Calculated properties

* CaBi2ZrS6 (space group C2/m): r2SCAN meta-GGA magnetic moment 0.00 Bohr magnetons per atom